{"formula": "tetragonal Ni₅Cd", "sg": "P4/mmm, #123", "xc": "r2SCAN", "remark": "without LO-TO splitting", "highest phonon wavenumber at q = 0 (without LO–TO splitting) [1/cm]": 281}